{"formula": "a-C:H with 36 at.% H (modeled as C96H54)", "case": "reaction C=C + NH3 → C(NH2)-CH of one molecule with one C=C bond, at one 1.35 Å bond picked for a low transition state and for a low product, with the attacked C bonded to 1 H and 2 C, and the double bond's other C to 1 H and 2 C at angles of 118° and 126° to the bond, before the molecule comes", "xc": "r²SCAN+rVV10", "remark": "the glass is a bond-switching model", "net atomic charge on the attacked C (Bader) [e]": -0.13, "AIM charge on the double bond's other C [e]": 0.01}
{"formula": "amorphous In-Zn oxide (In:Zn = 1:1)", "case": "O atom (bonded to 2 In and 2 Zn; to 1 In and 2 Zn without the defect; 3.32 Å from the defect) at interstitial H (charge -1; as a hydroxyl; nearest metals Zn at 2.4 Å, Zn at 2.5 Å, Zn at 2.8 Å, Zn at 2.8 Å and Zn at 2.8 Å)", "xc": "LAK on r²SCAN geometries", "remark": "such values missed their lab check; a learned potential made the glass; it may ionize in a larger cell; metals trap two of the electrons, and in HSE06 such forms are almost never as stable as charge +1; the sign means little, as η is near 1", "nuclear quadrupole coupling constant C_Q of ¹⁷O [MHz]": 2.36}
{"formula": "SiO2(101) (α-cristobalite, 4.9 single silanols/nm²)", "case": "band of the Hf-N stretch of N bonded to two C and Hf (mixed with the rock of CH3 bonded to N; symmetric N-C stretch of CH3 bonded to N; the higher in wavenumber of 2 such; one mode per cell) at the reacting site before the step O-Hf(C5H5)(NMe2)2* → O-HfH(C5H5)(NMe2)* + MeN=CH2 (earlier: HfCp(NMe2)3 binds at O-H and loses NMe2 as HNMe2), 1.6 nm² cell", "xc": "r²SCAN+rVV10", "remark": "such values missed their lab check in r2SCAN+rVV10", "harmonic frequency ω [cm^-1]": 546, "harmonic band position after H → D exchange [cm^-1]": 484}
{"formula": "F⁻ attack on a Ge(OH)F2-SiH3 cluster representing SiGe with Ge–Si bond rupture in aqueous medium", "case": "3 further explicit waters, etchant at 1 mol/L, associative path", "xc": "ωB97M-V/C-PCM//B3LYP-D4", "remark": "this method missed its lab check; no saddle was found, so a constrained structure stands in for it", "Gibbs free energy change at 25 °C from the separated reactants to transition state 1 (Ge-F bond-forming step) [kJ/mol]": 20.0}
{"formula": "near-interface V_O–Cl defect in the o-Hf0.5Zr0.5O2(100)/a-Al2O3 stack", "case": "0.0 Å into the amorphous Al2O3 from interface 1", "xc": "HSE06", "remark": "one site in one model", "total spin magnetization in charge state -2 [μB]": 1, "nearest-neighbour distance of the Cl atom (Cl–Al), q = -2 [Å]": 2.319, "IAO atomic charge of Cl for the defect in charge state -2 [e]": -0.01, "largest atomic Hirshfeld spin population, on Zr, charge state -2 [μB]": 0.39}
{"formula": "Zn-S bond breaking by H3PO4(aq) in ZnS modeled as a Zn(OH)(H2O)2-SH cluster", "case": "3 further explicit waters, etchant at 1 mol/L, a second alternative to the lowest path found, a path on which the metal first binds the new group", "xc": "LC-ωPBE-D3(BJ)/SMD//B3LYP-D4", "remark": "this method missed its lab check; the metal has fewer neighbors than in many solids, so may react far more easily than its film; the metal may hold too few waters; ωB97M-V's barriers on metals are below measured ones", "activation free energy at 25 °C (largest rise from the reactants or any earlier minimum) [kJ/mol]": 71.4}
{"formula": "loss of one Cl atom from adsorbed MoCl5 to the Mo(321) surface, leaving MoCl4* and Cl*, at a CH3 precoverage of 7.2 per nm²", "case": "1.11 nm² cell", "xc": "r²SCAN+rVV10//rev-vdW-DF2", "remark": "the same calculation in rev-vdW-DF2 missed its lab check on clean surfaces' barriers; the layer rearranges into a higher form than its reference, and a lower one may exist; the search may have missed a lower arrangement of the layer; the clean surface's value is doubtful", "TS energy shift, covered minus clean surface, gas-referenced [eV]": 4.90}
{"formula": "amorphous La2Si2O7", "case": "one Ne atom, at one cell's lowest site, centred 2.6 Å from the nearest atom of the undisturbed glass, closest contact Ne to O 2.61 Å", "xc": "PBE0-D3(BJ) on r²SCAN+rVV10 geometries", "remark": "not checked against measurements; a learned potential made the glass; bonds of the glass change; counted from a lower form of the glass; a structure isn't fully relaxed", "incorporation energy relative to the isolated gas species (negative if bound) [eV]": 0.18}
{"formula": "argutite (GeO2)", "case": "F–Si complex (FO–SiGe), charge +1, C2v symmetry, local vibrational mode: the 2nd highest of 2, in a phonon gap", "xc": "PBEsol at r²SCAN's lattice", "remark": "its lab check passed, but had no case like this; may lie within the host's longitudinal optical band", "harmonic frequency ω [cm^-1]": 473}
{"formula": "C-type (bixbyite) In2O3(111) without adsorbates", "case": "C atom (bonded to H, 2 C and Hf; one of 5 alike) of intact adsorbed HfCp(NMe2)3, coverage 0.56 per nm²", "xc": "HSE06 ΔSCF on r²SCAN+rVV10 geometries", "remark": "not checked against measurements; at best metastable, as a reacted form is lower", "C 1s BE shift from gas-phase CpHf(NMe2)3 (reference atom: C bonded to H, 2 C and Hf) [eV]": 0.01}
{"formula": "wurtzite AlN", "sg": "P63mc", "case": "Ce on Al's site, neutral, 1 unpaired electron, 1e20 defects/cm³", "xc": "r²SCAN + T-matrix and Boltzmann transport", "remark": "this method missed its lab check; leaves out scattering by the defect's spin or reorientation", "average inverse phonon lifetime due to defects at 2 THz [ns⁻¹]": 11, "average inverse phonon lifetime due to defects at 3 THz [ns⁻¹]": 770, "average inverse phonon lifetime due to defects at 4 THz [ns⁻¹]": 160, "average inverse phonon lifetime due to defects at 6 THz [ns⁻¹]": 88, "average inverse phonon lifetime due to defects at 8 THz [ns⁻¹]": 110, "average inverse phonon lifetime due to defects at 12 THz [ns⁻¹]": 110}
{"formula": "a single In adatom on Ru(10-10)", "xc": "transition-state theory on PBEsol", "remark": "the same calculation in r2SCAN+rVV10 missed its lab check on barriers", "Γ_hop per path in the easiest direction at 25 °C [s⁻¹]": 4.1e+09, "Γ_hop per path in the easiest direction at 100 °C [s⁻¹]": 1.5e+10, "Γ_hop per path in the easiest direction at 250 °C [s⁻¹]": 6.3e+10}
{"formula": "the reaction SiH4* → SiH3* + H* on Si-terminated Mo3Si(110) precovered with 6.7 I per nm²", "case": "1.35 nm² cell", "xc": "harmonic transition-state theory on r²SCAN+rVV10//rev-vdW-DF2", "remark": "the same calculation in rev-vdW-DF2 missed its lab check on clean surfaces' barriers; an adsorbed state may be short-lived; the layer rearranges into a higher form than its reference, and a lower one may exist", "200 °C forward rate constant, log10(k/s⁻¹)": 2.1, "300 °C forward rate constant, log10(k/s⁻¹)": 3.6, "400 °C forward rate constant, log10(k/s⁻¹)": 4.6}
{"formula": "transition state in the aqueous oxidation of the Ge-Ge bond of Ge(GeH3)2(OH)-GeH3 (a cluster model of germanium) by H2O2 with HCl", "case": "3 further explicit waters, etchant at 1 mol/L, its parts already together, one-step oxidation; at this point: 2 Ge-O bonds form, Ge-Ge breaks and O-O breaks", "xc": "ωB97M-V/SMD//B3LYP-D4", "Ge-Ge Wiberg bond order (bond to the leaving group)": 0.88, "q_IAO(central Ge) [e]": 0.51, "q_IAO(leaving Ge) [e]": 0.28, "Wiberg bond index of the forming Ge–O bond": 0.34}
{"formula": "InF3(01-12)", "case": "ligand transfer F* + Al(C2H5)3 → C2H5* + AlF(C2H5)2, which hands C2H5 to a top In atom (originally bonded to 6 F), 1.17 nm² cell", "xc": "r²SCAN+rVV10", "remark": "not checked against measurements", "energy of the deepest well located, relative to the separated reactants [eV]": -3.31, "reaction energy from the most strongly bound state found to the separated products [eV]": 2.74}
{"formula": "Al3YN4", "sg": "No. 8", "case": "Rh substitutional on Al (RhAl), an ordered alloy, on the 2a site with 4 N neighbours at a mean 1.95 Å", "xc": "HSE06", "highest stable charge state [e]": 2, "minimum stable charge q_min [e]": -2}
{"formula": "one Br atom on free-standing graphene with a divacancy whose 4 rim atoms are replaced by O", "xc": "RPBE-D3(0) on r²SCAN+rVV10 geometries", "remark": "r2SCAN+rVV10 missed the one such barrier measured; bonds of the sheet break open; partly strain, at r2SCAN+rVV10's lattice constant", "transition-state energy for permeation relative to the free atom [eV]": 1.99, "E_TS for penetration relative to ½ Br2 [eV]": 3.10, "energy relative to an adatom on the pristine sheet, at the transition state for passing through [eV]": 2.79}
{"formula": "monoclinic ZrO2", "sg": "P21/c", "case": "Ca on Zr's site next to Ta on Zr's site, charge -2, spin 1/2, about C1 symmetry, nucleus: Zr with 7 O at 2.06 to 2.27 Å, 3.43 Å from the atom with the most spin", "xc": "r²SCAN on HSE06 geometries", "remark": "not checked against measurements", "⁹¹Zr quadrupole coupling constant C_Q [MHz]": -23.1}
{"formula": "C on Ga's site with added H near the interface of Si3N4 on the polar faces of GaN", "case": "3.7 Å into the GaN from interface 1, the Ga face, (0001), of GaN against Si3N4", "xc": "r2SCAN", "remark": "one site in one model; shallow levels aren't counted; the passivant doesn't stay bonded at the defect", "stable defect charge at E_F − E_V = 0, with E_V that of GaN [e]": 2, "favored charge state under n-type-limit conditions, E_F = E_C of GaN [e]": 0.00}
{"formula": "H-terminated Ge(111) (one H per surface Ge atom)", "case": "etch step (*Ge)GeH3 + HF(g) → *GeH + GeH3F(g) (HF breaking the last Ge-Ge back bond), 1.25 nm² cell", "xc": "HSE06-D3(BJ)//r²SCAN+rVV10", "remark": "r2SCAN+rVV10 missed its lab check on barriers", "activation energy from the adsorbed state [eV]": 1.89, "saddle-point energy relative to the separated-reactant asymptote [eV]": 1.74, "activation energy of the reverse reaction starting from the adsorbed products [eV]": 1.67}
{"formula": "bare Pd(111) following chlorine adsorption, 11.4 × 10¹⁴ cm⁻² Cl added", "case": "reaction Cl(g) → Cl(surface), 0.79 nm² cell", "xc": "rev-vdW-DF2//r²SCAN+rVV10", "remark": "r2SCAN+rVV10 missed its lab check; a rebuilt layer, which a real surface needn't reach; its electronic state is in doubt; r2SCAN+rVV10's magnetism here may be an artefact", "mean energy change of the reaction on going from zero to this coverage [eV]": -2.67}
{"formula": "CH2CF2 on Rh(100)", "xc": "RPBE//rev-vdW-DF2", "remark": "the same calculation in rev-vdW-DF2 missed its lab check", "adsorption energy (negative values indicate binding) [eV]": -0.55, "formation energy taking CH4(g), HF(g) and H2(g) as reference states [eV]": 3.48}
{"formula": "rutile TiO2", "sg": "No. 136", "case": "Os substitutional on Ti (OsTi), charge +3, spin 1/2, about D2h symmetry, nucleus: Ti with 6 O at 1.85 to 2.07 Å, 3.07 Å from the atom with the most spin, mean of 2 alike", "xc": "r²SCAN on HSE06 geometries", "remark": "hardly checked against measurements for such a metal; in a test radical the isotropic part was over 25% off the all-electron value", "isotropic part of the ⁴⁷Ti hyperfine tensor [MHz]": -14.1, "dipolar hyperfine constant T for ⁴⁷Ti (A∥ = a_iso + 2T) [MHz]": -1.62}
{"formula": "amorphous InGaZnO4 with a low mass density of 5.53 g cm⁻³", "case": "O atom (bonded to 2 In and 1 Ga; 3.10 Å from the defect) at an O vacancy holding one H (charge -1; as H on metal; the missing O was bonded to 3 In and 1 Zn; nearest metals Zn at 2.1 Å, In at 2.3 Å, In at 2.5 Å, In at 2.5 Å and In at 2.8 Å)", "xc": "r2SCAN", "remark": "not checked against measurements; a learned potential made the glass; it may ionize in a larger cell; metals trap two of the electrons, and in HSE06 such forms are almost never as stable as charge +1; without the cell's charged background, about 0.2 eV higher per unit of positive charge; with the core hole its sign may differ", "initial-state O 1s core-level binding energy shift relative to the O average in the defect-free film [eV]": 0.10, "initial-state O 1s core-level shift (CLS) from the same atom's binding energy in the pristine structure [eV]": -0.17}